Within DFT (r2SCAN), In2MgO4 (Imma) is found to have an electron density of states mass of 0.25 m_e, an effective density of conduction states at 300 K of 3e+18 per cm³, a distance to the next conduction band of 2.99 eV, a hole mass of 3.2 m_e, a hole density of states mass of 3.6 m_e and an effective density of valence states at 300 K of 1.7e+20 per cm³. Cu2GdKF8 (I422) was studied in DFT (r2SCAN), where its electron density of states mass equals 28 m_e, its effective density of conduction states at 300 K equals 3.8e+21 per cm³, its distance to the next conduction band of its spin equals 0.00 eV, its hole density of states mass equals 24 m_e, its effective density of valence states at 300 K equals 3e+21 per cm³ and its distance to the next valence band of its spin equals 0.00 eV.